| Compound | System | Functional | Remark | Result |
|---|---|---|---|---|
| non-crystalline In-Ga oxide of metal composition In:Ga = 3:1 | Ga atom (bonded to 4 O; 2.75 Å from the defect) at interstitial H (charge -1; as H on metal; nearest metals In at 1.9 Å, In at 2.0 Å, Ga at 2.8 Å, Ga at 3.2 Å and In at 3.4 Å) | HSE06 on r2SCAN geometries | such values missed their lab check; a learned potential made the glass; usually not the lowest form at this charge | ⁷¹Ga quadrupole coupling constant (C_Q) 14.7 MHz |
| amorphous 5:1:3 indium-gallium-zinc oxide | Ga atom (bonded to 5 O at 1.88 to 2.01 Å), defect-free quenched configuration #3 | r2SCAN with semicore states | such values missed their lab check; a learned potential made the glass | ⁷¹Ga quadrupole coupling constant (C_Q) -16.7 MHz |
| amorphous 2:3:1 indium-gallium-zinc oxide | Ga atom (with a share of the trapped electrons; neighbours O at 1.90, 1.93 and 1.98 Å; nearest metal Ga at 2.40 Å; 2.52 Å from the defect) at interstitial H (charge -1; as a hydroxyl; nearest metals Zn at 2.5 Å, Ga at 2.5 Å, Ga at 2.6 Å, Ga at 2.8 Å and Ga at 3.2 Å) | HSE06 on r2SCAN geometries | such values missed their lab check; a learned potential made the glass; metals trap two of the electrons, and in HSE06 such forms are almost never as stable as charge +1 | ⁷¹Ga quadrupole coupling constant (C_Q) 39.2 MHz; electric-field-gradient (EFG) asymmetry η 0.46 |
| non-crystalline Ga-Zn oxide of metal composition Ga:Zn = 1:1 | Ga atom (bonded to 4 O; 3.14 Å from the defect) at an O vacancy (charge +2; the missing O was bonded to 2 Ga and 1 Zn; nearest metals Zn at 2.7 Å, Ga at 2.7 Å, Ga at 3.1 Å, Zn at 3.7 Å and Ga at 3.8 Å) | DFT-r2SCAN | such values missed their lab check; a learned potential made the glass | ⁷¹Ga quadrupole coupling constant (C_Q) 12.7 MHz; electric-field-gradient (EFG) asymmetry η 0.20 |
| non-crystalline In-Ga oxide of metal composition In:Ga = 1:2 | Ga atom (bonded to 5 O at 1.91 to 1.96 Å), defect-free quenched configuration #2 | LAK on r2SCAN geometries | such values missed their lab check; a learned potential made the glass | ⁷¹Ga quadrupole coupling constant (C_Q) 15.8 MHz |
| underdense amorphous InGaZnO4 of density 4.75 g/cm³ | Ga atom (bonded to 4 O at 1.80 to 1.89 Å) (the lower in coupling of 2 such), defect-free quenched configuration #8 | HSE06 on r2SCAN geometries | such values missed their lab check; a learned potential made the glass | ⁷¹Ga quadrupole coupling constant (C_Q) 20.1 MHz |
| non-crystalline In-Ga oxide of metal composition In:Ga = 1:1 | Ga atom (bonded to 4 O; 2.80 Å from the defect) at interstitial H (charge -1; as a hydroxyl; nearest metals In at 2.4 Å, In at 2.5 Å, Ga at 2.8 Å, In at 2.9 Å and In at 3.0 Å) | DFT-r2SCAN | such values missed their lab check; a learned potential made the glass; it may ionize in a larger cell; metals trap two of the electrons, and in HSE06 such forms are almost never as stable as charge +1; includes a lasting rearrangement of the glass | ⁷¹Ga quadrupole coupling constant (C_Q) -12.4 MHz; electric-field-gradient (EFG) asymmetry η 0.71 |
| amorphous 1:1:2 indium-gallium-zinc oxide | Ga atom (bonded to 4 O; 3.84 Å from the defect) at interstitial H (charge +1; as a hydroxyl; nearest metals Ga at 2.4 Å, Zn at 2.6 Å, Zn at 2.8 Å, Ga at 2.8 Å and In at 3.0 Å) | HSE06 on r2SCAN geometries | such values missed their lab check; a learned potential made the glass; the sign means little, as η is near 1 | ⁷¹Ga quadrupole coupling constant (C_Q) 19.0 MHz |